We ran r2SCAN+rVV10 on Rb2HgO2(001) (I4/mmm) with a FeGa3(001) (P4_2/mnm) overlayer and found that its work of separation is 0.60 J/m², its shortest distance across is 1.82 Å and its interface dipole is 3.72 eV.
We ran r2SCAN+rVV10 on Te(10-10) (P3_121) with a PbS(100) (Fm-3m) overlayer and found that its work of separation is 0.36 J/m², its shortest distance across is 3.28 Å and its interface dipole is -0.16 eV.
When F-43m AlSb(110) on I4mm BaSrTi2O6(100) [perovskite (110)] is calculated with r2SCAN+rVV10, the work of separation is 1.20 J/m², the shortest distance across is 1.76 Å and the interface dipole is 1.10 eV.
We ran r2SCAN+rVV10 on P21/c Pt5Se4(001) on Pnnm PtGe2(101) and found that its work of separation is 1.38 J/m², its shortest distance across is 2.49 Å and its contact potential is 0.56 eV.
When Ag3Sn(100) (Pmmn) with a TaN(10-10) (P-62m) overlayer is calculated with r2SCAN+rVV10, the work of separation is 2.70 J/m², the shortest distance across is 2.38 Å and the contact potential is -0.90 eV.
When Rh2S3(100) (Pbcn) with a Sr2Nb5O9(001) (P4/mmm) overlayer is calculated with r2SCAN+rVV10 (remark: this method failed a lab check: work of separation), the work of separation is 1.74 J/m².
We ran r2SCAN+rVV10 on MgF2(101) (P4_2/mnm) with a MoSe2(0001) (P6_3/mmc) overlayer and found that its work of separation is 0.28 J/m², its shortest distance across is 3.10 Å and its interface dipole is -0.02 eV.
When Ni(111) on ZnAl2O4(001) (spinel structure) is calculated with r2SCAN+rVV10 (remark: this method failed a lab check: a work of adhesion's change between two substrates), the work of separation is 1.56 J/m², the work of adhesion (at most twice the metal's surface energy) is 1.56 J/m² and the contact angle is 112 degrees.
When R-3m As(0001) on I-42d ZnSnAs2(101) is calculated with r2SCAN+rVV10 (remark: this method failed a lab check: work of separation), the work of separation is 0.27 J/m².
We ran r2SCAN+rVV10 on Ag2F(01-11) (P-3m1) with a Nb5Si3(110) (I4/mcm) overlayer and found that its work of separation is 2.92 J/m², its shortest distance across is 1.99 Å and its contact potential is -0.67 eV.
We ran r2SCAN+rVV10 on Sr2Ta2O7(010) (Cmcm) with a BAs(110) (F-43m) overlayer and found that its work of separation is 0.36 J/m², its shortest distance across is 3.01 Å and its interface dipole is -0.31 eV.
We ran r2SCAN+rVV10 on Cu3TaTe4(110) (P-43m) with a SrF2(110) (Fm-3m) overlayer and found that its work of separation is 0.53 J/m², its shortest distance across is 1.91 Å and its interface dipole is -0.82 eV.
We ran r2SCAN+rVV10 on ScTaO4(010) (P2/c) with a Nb2O5(111) (C2/c) overlayer and found that its work of separation is 1.06 J/m², its shortest distance across is 2.08 Å and its interface dipole is 0.39 eV.
When GaSb(110) (F-43m) with a Bi2In4S9(001) (P2_1/m) overlayer is calculated with r2SCAN+rVV10, the work of separation is 0.71 J/m², the shortest distance across is 2.36 Å and the interface dipole is -0.35 eV.
When W(110) (Pm-3n) with a Ta(110) (Im-3m) overlayer is calculated with r2SCAN+rVV10, the work of separation is 5.68 J/m², the shortest distance across is 2.59 Å and the contact potential is 0.73 eV.
When P-3m1 Cs2PtC2(10-10) on Pca21 ZrO2(210) is calculated with r2SCAN+rVV10, the work of separation is 0.87 J/m², the shortest distance across is 2.80 Å and the interface dipole is -2.89 eV.
When Pt2Si(100) (ThH2 structure) covered by Ir(001) is calculated with r2SCAN+rVV10, the work of separation is 4.11 J/m², the work of adhesion (at most twice the metal's surface energy) is 4.11 J/m², the contact angle is 81 degrees and the spacing is 2.10 Å.
When R-3m Bi(01-12) on Pnma PtSi(101) is calculated with r2SCAN+rVV10, the work of separation is 1.46 J/m², the shortest distance across is 2.76 Å and the contact potential is -1.06 eV.
We ran r2SCAN+rVV10 on Mo2N(101) (anti-anatase structure) covered by K(110) (remark: this method failed its lab check) and found that its work of separation is 1.26 J/m², its work of adhesion (at most twice the metal's surface energy) is 0.26 J/m² and its contact angle is 0 degrees.
We ran r2SCAN+rVV10 on Dy2O3(110) (Ia-3) with a LaAlO3(110) (Pm-3m) overlayer and found that its work of separation is 1.67 J/m², its shortest distance across is 2.20 Å and its interface dipole is 1.14 eV.
When BiFeO3(11-20) (R3c) with a Mg2Si(110) (Fm-3m) overlayer is calculated with r2SCAN+rVV10, the work of separation is 2.08 J/m², the shortest distance across is 1.69 Å and the interface dipole is -0.74 eV.
When Cu2HgSiSe4(110) (Pmn2_1) with a VNi3(101) (I4/mmm) overlayer is calculated with r2SCAN+rVV10 (remark: this method failed a lab check: work of separation), the work of separation is 2.65 J/m².
We ran r2SCAN+rVV10 on B-terminated ScB2(0001) (aluminium diboride structure) covered by Bi(0001) and found that its work of separation is 1.45 J/m², its contact angle is 0 degrees and its spacing is 2.02 Å.
We ran r2SCAN+rVV10 on CaPdF6(11-20) (R-3) with a HfC(100) (Fm-3m) overlayer (remark: this method failed a lab check: work of separation) and found that its work of separation is 2.80 J/m².
We ran r2SCAN+rVV10 on V2C(111) (ζ-Fe2N structure) covered by Sn(100) and found that its work of separation is 2.47 J/m², its work of adhesion (at most twice the metal's surface energy) is 1.19 J/m², its contact angle is 0 degrees and its spacing is 1.63 Å.
When TiW(110) (Fd-3m) [bcc (110)] with a LuS(100) (Fm-3m) overlayer is calculated with r2SCAN+rVV10, the work of separation is 2.30 J/m², the shortest distance across is 2.51 Å and the contact potential is -2.12 eV.
When Pr2O2S(01-11) (P-3m1) with an In6WO12(11-20) (R-3) overlayer is calculated with r2SCAN+rVV10, the work of separation is 1.20 J/m², the shortest distance across is 2.17 Å and the interface dipole is -0.56 eV.
We ran r2SCAN+rVV10 on BAsO4(100) (I-4) with a HfSiO4(101) (I4_1/amd) overlayer and found that its work of separation is 0.42 J/m², its shortest distance across is 2.29 Å and its interface dipole is 0.20 eV.
When Pr(0001) (P6_3/mmc) with a ZrSi2(001) (Cmcm) overlayer is calculated with r2SCAN+rVV10, the work of separation is 2.53 J/m², the shortest distance across is 2.87 Å and the contact potential is 1.09 eV.
When Al(111) on ZrSi(111) (FeB structure) is calculated with r2SCAN+rVV10, the work of separation is 2.23 J/m², the work of adhesion (at most twice the metal's surface energy) is 2.06 J/m², the contact angle is 0 degrees and the spacing is 1.49 Å.
When Sc2Si2O7(010) (C2/m) with a ScPdSb(110) (F-43m) overlayer is calculated with r2SCAN+rVV10, the work of separation is 1.34 J/m², the shortest distance across is 2.07 Å and the interface dipole is 1.64 eV.
When Fm-3m LaBi(100) on Fm-3m ScN(100) is calculated with r2SCAN+rVV10 (remark: this method failed a lab check: work of separation), the work of separation is 0.89 J/m².